## amorphous In-Ga-Zn oxide (In:Ga:Zn = 4:1:1), Ga atom (bonded to 4 O; 3.10 Å from the defect) at interstitial H (charge +1; as a hydroxyl; nearest metals In at 2.5 Å, In at 2.6 Å, In at 2.8 Å, Ga at 3.1 Å and In at 3.1 Å)
LAK on r2SCAN geometries results
remark: such values missed their lab check; a learned potential made the glass
quadrupole coupling C_Q of ⁷¹Ga: 15.3 MHz

## a-Ga-Zn-O (cation ratio Ga:Zn = 2:1), Ga atom (bonded to 4 O; 3.33 Å from the defect) at an O vacancy (charge 0; the missing O was bonded to 3 Ga; nearest metals Ga at 1.4 Å, Ga at 1.6 Å, Ga at 2.3 Å, Zn at 3.2 Å and Ga at 3.3 Å)
HSE06 on r2SCAN geometries results
remark: such values missed their lab check; a learned potential made the glass
quadrupole coupling C_Q of ⁷¹Ga: -15.4 MHz

## Ga₂O₃ (amorphous), Ga atom (bonded to 4 O at 1.78 to 1.87 Å), quenched, defect-free, sample ID 4
LAK on r2SCAN geometries results
remark: such values missed their lab check; a learned potential made the glass
quadrupole coupling C_Q of ⁷¹Ga: -19.0 MHz

## a-InGaZnO₄ (low density, 5.24 g/cc), Ga atom (bonded to 4 O; 3.34 Å from the defect) at an O vacancy holding one H (charge +1; as H on metal; the missing O was bonded to 2 Ga and 1 Zn; nearest metals Ga at 1.7 Å, Zn at 1.8 Å, Ga at 2.8 Å, Zn at 3.4 Å and Ga at 3.7 Å)
LAK on r2SCAN geometries results
remark: such values missed their lab check; a learned potential made the glass; the structure isn't a minimum in HSE06; includes a lasting rearrangement of the glass
quadrupole coupling C_Q of ⁷¹Ga: 10.7 MHz

## amorphous InGaZnO_x (In/Ga/Zn molar ratio 1/1/2), Ga atom (bonded to 4 O at 1.78 to 1.95 Å), quenched, defect-free, sample ID 6
HSE06 on r2SCAN geometries results
remark: such values missed their lab check; a learned potential made the glass
quadrupole coupling C_Q of ⁷¹Ga: 25.4 MHz

## amorphous In-Ga-Zn oxide (In:Ga:Zn = 2:2:1), Ga atom (bonded to 4 O; 3.71 Å from the defect) (the higher in coupling of 2 such) at interstitial H (charge -1; as H on metal; nearest metals In at 1.9 Å, In at 1.9 Å, Zn at 3.0 Å, Ga at 3.3 Å and In at 3.4 Å)
HSE06 on r2SCAN geometries results
remark: such values missed their lab check; a learned potential made the glass; usually not the lowest form at this charge
quadrupole coupling C_Q of ⁷¹Ga: -10.9 MHz

## a-Ga-Zn-O (cation ratio Ga:Zn = 1:2), Ga atom (bonded to 5 O at 1.87 to 2.08 Å), quenched, defect-free, sample ID 1
r²SCAN results
remark: such values missed their lab check; a learned potential made the glass
quadrupole coupling C_Q of ⁷¹Ga: -10.7 MHz
field-gradient asymmetry η: 0.34

## amorphous InGaZnO_x (In/Ga/Zn molar ratio 2/3/1), Ga atom (neighbours O at 1.83, 1.89, 1.94 and 2.31 Å; H at 1.61 Å; nearest metal Ga at 2.90 Å; 1.61 Å from the defect) at interstitial H (charge -1; as H on metal; nearest metals Ga at 1.6 Å, Zn at 1.7 Å, Ga at 2.5 Å, Ga at 3.0 Å and In at 3.0 Å)
r²SCAN results
remark: such values missed their lab check; a learned potential made the glass; usually not the lowest form at this charge; includes a lasting rearrangement of the glass
quadrupole coupling C_Q of ⁷¹Ga: 18.6 MHz
field-gradient asymmetry η: 0.49

## amorphous InGaZnO_x (In/Ga/Zn molar ratio 1/3/6), Ga atom (bonded to 3 O; to 4 O without the defect; 1.26 Å from the defect) at an O vacancy holding one H (charge -1; as H on metal; the missing O was bonded to 2 Ga and 2 Zn; nearest metals Ga at 1.3 Å, Zn at 1.8 Å, Zn at 2.0 Å, Zn at 3.1 Å and Ga at 3.6 Å)
r²SCAN results
remark: such values missed their lab check; a learned potential made the glass; metals trap two of the electrons, and in HSE06 such forms are almost never as stable as charge +1; includes a lasting rearrangement of the glass
quadrupole coupling C_Q of ⁷¹Ga: -31.0 MHz
field-gradient asymmetry η: 0.41

## amorphous InGaZnO_x (In/Ga/Zn molar ratio 1/2/1), Ga atom (with a share of the trapped electrons; neighbours O at 1.87, 1.88 and 1.93 Å; nearest metal In at 2.56 Å; 4.06 Å from the defect) at interstitial H (charge -1; as a hydroxyl; nearest metals Zn at 2.3 Å, Ga at 2.4 Å, Zn at 2.9 Å, In at 2.9 Å and Ga at 3.0 Å)
HSE06 on r2SCAN geometries results
remark: such values missed their lab check; a learned potential made the glass; metals trap two of the electrons, and in HSE06 such forms are almost never as stable as charge +1; includes a lasting rearrangement of the glass
quadrupole coupling C_Q of ⁷¹Ga: -18.8 MHz
field-gradient asymmetry η: 0.88

## amorphous In-Ga-Zn oxide (In:Ga:Zn = 5:1:6), Ga atom (bonded to 4 O at 1.79 to 1.89 Å), defect-free, quenched sample 3
r²SCAN results
remark: such values missed their lab check; a learned potential made the glass
quadrupole coupling C_Q of ⁷¹Ga: 31.2 MHz
field-gradient asymmetry η: 0.14

## a-In-Ga-O (cation ratio In:Ga = 2:1), Ga atom (bonded to 5 O; 2.59 Å from the defect) at an O vacancy (charge +2; the missing O was bonded to 1 In and 2 Ga; nearest metals Ga at 2.1 Å, In at 2.4 Å, Ga at 2.6 Å, In at 3.3 Å and In at 3.3 Å)
LAK on r2SCAN geometries results
remark: such values missed their lab check; a learned potential made the glass
quadrupole coupling C_Q of ⁷¹Ga: -20.9 MHz

## amorphous InGaZnO_x (In/Ga/Zn molar ratio 1/3/2), Ga atom (bonded to 4 O at 1.83 to 1.87 Å), quenched, defect-free, sample ID 3
r²SCAN results
remark: such values missed their lab check; a learned potential made the glass; the sign means little, as η is near 1
quadrupole coupling C_Q of ⁷¹Ga: -14.2 MHz
field-gradient asymmetry η: 0.98

## amorphous In-Ga-Zn oxide (In:Ga:Zn = 4:2:3), Ga atom (bonded to 5 O; 3.56 Å from the defect) at an O vacancy holding one H (charge +1; as H on metal; the missing O was bonded to 2 In and 2 Zn; nearest metals In at 2.0 Å, Zn at 2.2 Å, In at 2.3 Å, Zn at 2.6 Å and In at 3.4 Å)
r²SCAN results
remark: such values missed their lab check; a learned potential made the glass
quadrupole coupling C_Q of ⁷¹Ga: 14.1 MHz
field-gradient asymmetry η: 0.23

## amorphous InGaZnO_x (In/Ga/Zn molar ratio 1/4/1), Ga atom (bonded to 4 O at 1.84 to 1.87 Å), quenched, defect-free, sample ID 1
HSE06 on r2SCAN geometries results
remark: such values missed their lab check; a learned potential made the glass
quadrupole coupling C_Q of ⁷¹Ga: 25.0 MHz

## a-In-Ga-O (cation ratio In:Ga = 1:1), Ga atom (bonded to 4 O at 1.82 to 1.88 Å) (the higher in coupling of 2 such), quenched, defect-free, sample ID 3
HSE06 on r2SCAN geometries results
remark: such values missed their lab check; a learned potential made the glass
quadrupole coupling C_Q of ⁷¹Ga: 7.8 MHz